Simulation summary

pseudomorphic Rh on bare cubic TaN(100) by r2SCAN+rVV10 (remark: this method missed its lab check on wetting; depends on the slab's thickness, as the crystal is unstable; includes a change of the substrate itself; a soft, vacancy-free slab, unlike the real crystal; the slab's layers can slide, which moves energies by 0.2 eV) -> energy per atom to add monolayer 1 from the unstrained bulk metal (negative if it wets) 0.22 eV, change in surface energy from the first monolayer, against the bulk metal 0.36 J/m², binding energy per atom of the first monolayer against free atoms (positive if bound) 5.57 eV
coherently strained Cu on Zn(0001) by GGA-PBEsol (remark: the same calculation in r2SCAN+rVV10 missed its lab check on wetting) -> energy per atom to add monolayer 1 from the unstrained bulk metal (negative if it wets) 0.39 eV, energy per atom to add monolayer 2 from the unstrained bulk metal -0.01 eV, energy per atom to add monolayer 3 from the unstrained bulk metal 0.02 eV, change in surface energy from the first monolayer, against the bulk metal 1.07 J/m², binding energy per atom of the first monolayer against free atoms (positive if bound) 3.69 eV, energy per atom to bury the first monolayer under the substrate's top layer -0.44 eV
pseudomorphic Ru on Rh(111) by r2SCAN+rVV10 (remark: this method missed its lab check on wetting; the slab's magnetism may be an artefact) -> energy per atom to add monolayer 1 from the unstrained bulk metal (negative if it wets) 0.33 eV, energy per atom to add monolayer 2 from the unstrained bulk metal -0.10 eV, energy per atom to add monolayer 3 from the unstrained bulk metal -0.04 eV, change in surface energy from the first monolayer, against the bulk metal 0.85 J/m², binding energy per atom of the first monolayer against free atoms (positive if bound) 6.34 eV, energy per atom to bury the first monolayer under the substrate's top layer -0.34 eV
pseudomorphic Nb on Ru(0001) by rev-vdW-DF2 (remark: the same calculation in r2SCAN+rVV10 missed its lab check on wetting) -> energy per atom to add monolayer 1 from the unstrained bulk metal (negative if it wets) 0.10 eV, energy per atom to add monolayer 2 from the unstrained bulk metal 0.27 eV, energy per atom to add monolayer 3 from the unstrained bulk metal 0.39 eV, change in surface energy from the first monolayer, against the bulk metal 0.26 J/m², energy per atom to bury the first monolayer under the substrate's top layer -0.01 eV
coherently strained Rh on Ag(110) by GGA-PBEsol (remark: the same calculation in r2SCAN+rVV10 missed its lab check on wetting) -> energy per atom to add monolayer 1 from the unstrained bulk metal (negative if it wets) 1.61 eV, energy per atom to add monolayer 2 from the unstrained bulk metal 0.04 eV, energy per atom to add monolayer 3 from the unstrained bulk metal 0.41 eV, change in surface energy from the first monolayer, against the bulk metal 2.22 J/m², binding energy per atom of the first monolayer against free atoms (positive if bound) 5.06 eV, energy per atom to bury the first monolayer under the substrate's top layer -0.59 eV
epitaxial Cu lattice-matched in-plane to TiN(111), with a full layer of O at the positions of the next N atoms by RPBE (remark: the same calculation in r2SCAN+rVV10 missed its lab check on wetting; an idealized termination) -> energy per atom to add monolayer 1 from the unstrained bulk metal (negative if it wets) 1.21 eV, energy per atom to add monolayer 2 from the unstrained bulk metal -0.03 eV, energy per atom to add monolayer 3 from the unstrained bulk metal 0.22 eV, change in surface energy from the first monolayer, against the bulk metal 2.51 J/m², binding energy per atom of the first monolayer against free atoms (positive if bound) 1.83 eV
pseudomorphic Au on Ag(110) by r2SCAN+rVV10 (remark: this method missed its lab check on wetting) -> energy per atom to add monolayer 1 from the unstrained bulk metal (negative if it wets) -0.12 eV, energy per atom to add monolayer 2 from the unstrained bulk metal 0.02 eV, energy per atom to add monolayer 3 from the unstrained bulk metal 0.03 eV, change in surface energy from the first monolayer, against the bulk metal -0.16 J/m², binding energy per atom of the first monolayer against free atoms (positive if bound) 3.94 eV, energy per atom to bury the first monolayer under the substrate's top layer -0.08 eV
pseudomorphic Fe on Ag(110) by RPBE (remark: the same calculation in r2SCAN+rVV10 missed its lab check on wetting) -> energy per atom to add monolayer 1 from the unstrained bulk metal (negative if it wets) 1.58 eV, change in surface energy from the first monolayer, against the bulk metal 2.02 J/m², binding energy per atom of the first monolayer against free atoms (positive if bound) 2.69 eV, energy per atom to bury the first monolayer under the substrate's top layer -0.30 eV